First-principles data

When the reaction O-H* + InMe3 → O-InMe2* + CH4 (first ligand exchange) on α-quartz SiO2(0001) with 9.7 geminal silanol groups per nm² (1.44 nm² slab cell) is calculated with ωB97M-V//r2SCAN+rVV10 (remark: not checked against measurements), the E_ads before reaction (negative = bound) is -0.74 eV, the reaction energy from separated reactants to separated products is -1.98 eV, the energy of reaction from isolated reactants to adsorbed products, before any product desorbs is -2.14 eV and the desorption energy of the gaseous product is 0.17 eV.